We ran ωB97M-V//ωB97X-D3(BJ) on the gas-phase ion-pair formation e⁻ + AlMe2(OMe) → AlMe(OMe)⁺ + CH3⁻ + e⁻ (remark: not checked against measurements) and found that its thermochemical threshold Eth(0 K) is 9.82 eV.
When the gas-phase ion-pair formation e⁻ + Ru(allyl)I → Ru(allyl)⁺ + I⁻ + e⁻ is calculated with B2GP-PLYP-D3(BJ)//ωB97X-D3(BJ) (remark: not checked against measurements), the thermochemical threshold Eth(0 K) is 6.74 eV.
When the gas-phase dissociative electron attachment e⁻ + AsFBr2 → AsFBr⁻ + Br is calculated with CCSD(T)//ωB97X-D3(BJ) (remark: not checked against measurements; a ground state's spin is unsure), the thermochemical threshold Eth(0 K) is 1.06 eV.
We ran r2SCAN-D4//ωB97X-D3(BJ) on the gas-phase dissociative ionization e⁻ + SiF(NH2)2 → SiF(NH2) + NH2⁺ + 2 e⁻ (remark: not checked against measurements) and found that its thermochemical threshold Eth(0 K) is 13.71 eV.
When electron-impact ion-pair formation from gas-phase H3PO3 giving PO(OH)2⁺ and H⁻ (parent molecule: phosphonic acid) is calculated with CCSD(T)//ωB97X-D3(BJ) (remark: not checked against measurements), the thermochemical threshold Eth(0 K) is 11.31 eV.
We ran B2GP-PLYP-D3(BJ)//ωB97X-D3(BJ) on the gas-phase DEA pathway from CF2ClCF2Cl to Cl plus a CF2ClCF2⁻ ion consisting of weakly bound subunits (parent molecule: 1,2-dichlorotetrafluoroethane) (remark: not checked against measurements) and found that its thermochemical threshold Eth(0 K) is 1.02 eV.
We ran B2GP-PLYP-D3(BJ)//ωB97X-D3(BJ) on the gas-phase dissociative electron attachment e⁻ + IrCp(C4H6) → Ir(C4H6)⁻ + Cp (ligand: butadiene) (remark: not checked against measurements) and found that its thermochemical threshold Eth(0 K) is 4.55 eV.
When the gas-phase dissociative electron attachment e⁻ + AlPhCl → AlCl⁻ + Ph is calculated with PBE0-D3(BJ)//ωB97X-D3(BJ) (remark: not checked against measurements), the thermochemical threshold Eth(0 K) is 1.70 eV.
When the gas-phase dissociative ionization e⁻ + SiH2(NEtMe) → SiH(NEtMe) + H⁺ + 2 e⁻ is calculated with ωB97M-V//ωB97X-D3(BJ) (remark: not checked against measurements), the thermochemical threshold Eth(0 K) is 15.49 eV.
We ran ωB97M-V//ωB97X-D3(BJ) on the gas-phase dissociative ionization e⁻ + HfCl4(NHMe2) → HfCl4⁺ + HNMe2 + 2 e⁻ (remark: not checked against measurements) and found that its thermochemical threshold Eth(0 K) is 12.57 eV.
When dissociative electron attachment to gas-phase Si2H3 yielding H⁻ and SiH2Si (parent molecule: disilenyl radical) is calculated with CCSD(T)//ωB97X-D3(BJ) (remark: not checked against measurements), the thermochemical threshold Eth(0 K) is 1.93 eV.
We ran B2GP-PLYP-D3(BJ)//ωB97X-D3(BJ) on the gas-phase ion-pair formation e⁻ + YCl3(OMe2) → YCl2(OMe2)⁺ + Cl⁻ + e⁻ (remark: not checked against measurements) and found that its thermochemical threshold Eth(0 K) is 7.55 eV.
When the gas-phase dissociative ionization e⁻ + ZrCl4(C2H4) → ZrCl4⁺ + C2H4 + 2 e⁻ is calculated with r2SCAN-D4//ωB97X-D3(BJ) (remark: not checked against measurements), the thermochemical threshold Eth(0 K) is 11.27 eV.
When the gas-phase electron-impact dissociative ionization LaF + e⁻ → F⁺ + La + 2e⁻ is calculated with ωB97M-V//ωB97X-D3(BJ) (remark: not checked against measurements; includes a large, rough spin-orbit shift; spin-contaminated; an atom's spin-orbit lowering may be too small), the thermochemical threshold Eth(0 K) is 24.09 eV.
When the gas-phase dissociative ionization e⁻ + Ru(CO)3(PMe3) → Ru(CO)2(PMe3)⁺ + CO + 2 e⁻ is calculated with r2SCAN-D4//ωB97X-D3(BJ) (remark: not checked against measurements), the thermochemical threshold Eth(0 K) is 8.52 eV.
When the gas-phase ion-pair formation e⁻ + CH2FCHF2 → CHF2CH2⁺ (rearranged) + F⁻ + e⁻ (parent molecule: 1,1,2-trifluoroethane) is calculated with PBE0-D3(BJ)//ωB97X-D3(BJ) (remark: not checked against measurements), the thermochemical threshold Eth(0 K) is 8.95 eV.
We ran r2SCAN-D4//ωB97X-D3(BJ) on the ionizing collision of an electron with a free IrO2F2 molecule producing IrOF2 + O⁺ + 2e (remark: not checked against measurements) and found that its thermochemical threshold Eth(0 K) is 17.42 eV.
We ran r2SCAN-D4//ωB97X-D3(BJ) on the ionizing collision of an electron with a free BCl2Br molecule producing BCl2 + Br⁺ + 2e (remark: not checked against measurements) and found that its thermochemical threshold Eth(0 K) is 15.98 eV.
When the gas-phase dissociative electron attachment e⁻ + SnH3(NHtBu) → SnH3 + NHtBu⁻ is calculated with r2SCAN-D4//ωB97X-D3(BJ) (remark: not checked against measurements), the thermochemical threshold Eth(0 K) is 1.98 eV.
When electron-impact ion-pair formation from gas-phase CF3CF2CHF2 giving CHF2CFCF3⁺ and F⁻ (parent molecule: 1,1,1,2,2,3,3-heptafluoropropane) is calculated with PBE0-D3(BJ)//ωB97X-D3(BJ) (remark: not checked against measurements), the thermochemical threshold Eth(0 K) is 11.34 eV.
We ran r2SCAN-D4//ωB97X-D3(BJ) on dissociative electron attachment to gas-phase CH3F yielding F⁻ and CH3 (remark: not checked against measurements) and found that its thermochemical threshold Eth(0 K) is 1.23 eV.
We ran ωB97M-V//ωB97X-D3(BJ) on the ionizing collision of an electron with a free CHCl molecule producing CCl + H⁺ + 2e (remark: a ground state's spin is unsure) and found that its thermochemical threshold Eth(0 K) is 16.83 eV.
We ran PBE0-D3(BJ)//ωB97X-D3(BJ) on electron-impact ion-pair formation from gas-phase Te(SiH3)Cl giving Te(SiH3)⁺ and Cl⁻ (remark: not checked against measurements) and found that its thermochemical threshold Eth(0 K) is 7.53 eV.
We ran PBE0-D3(BJ)//ωB97X-D3(BJ) on the gas-phase electron-impact dissociative ionization e + Ru(CO)4 → Ru(CO)3⁺ + CO + 2e (remark: not checked against measurements) and found that its thermochemical threshold Eth(0 K) is 9.29 eV.
We ran ωB97M-V//ωB97X-D3(BJ) on the gas-phase dissociative ionization e⁻ + SnCl4(NHMe2) → SnCl3(NHMe2)⁺ + Cl + 2 e⁻ (remark: not checked against measurements) and found that its thermochemical threshold Eth(0 K) is 10.07 eV.
When the ionizing collision of an electron with a free CoH(CO) molecule producing Co(CO) + H⁺ + 2e is calculated with B2GP-PLYP-D3(BJ)//ωB97X-D3(BJ) (remark: not checked against measurements), the thermochemical threshold Eth(0 K) is 16.77 eV.
When electron-impact ion-pair formation from gas-phase Sn(SiCl3)Cl3 giving Sn(SiCl3)Cl2⁺ and Cl⁻ is calculated with PBE0-D3(BJ)//ωB97X-D3(BJ) (remark: not checked against measurements), the thermochemical threshold Eth(0 K) is 7.83 eV.
When the gas-phase dissociative electron attachment e⁻ + Cu(acac)(CO) → Cu(CO) + acac⁻ (acac: acetylacetonato) is calculated with ωB97M-V//ωB97X-D3(BJ) (remark: not checked against measurements), the thermochemical threshold Eth(0 K) is 1.77 eV.
When the polar dissociation of an isolated Ru(CO)3(OH2) molecule to Ru(CO)2(OH2)⁻ and CO⁺ by electron impact is calculated with B2GP-PLYP-D3(BJ)//ωB97X-D3(BJ) (remark: not checked against measurements), the thermochemical threshold Eth(0 K) is 14.65 eV.
We ran ωB97M-V//ωB97X-D3(BJ) on the gas-phase dissociative ionization e⁻ + InF2(NH2) → InF(NH2) + F⁺ + 2 e⁻ (remark: not checked against measurements) and found that its thermochemical threshold Eth(0 K) is 22.07 eV.
When the gas-phase dissociative ionization e⁻ + SiMe3(O2CH) → SiMe2(O2CH)⁺ + CH3 + 2 e⁻ is calculated with B2GP-PLYP-D3(BJ)//ωB97X-D3(BJ) (remark: not checked against measurements), the thermochemical threshold Eth(0 K) is 9.61 eV.
We ran CCSD(T)//ωB97X-D3(BJ) on the gas-phase dissociative electron attachment e⁻ + Al(CF3)Cl2 → AlCl2 + CF3⁻ (remark: not checked against measurements) and found that its thermochemical threshold Eth(0 K) is 1.54 eV.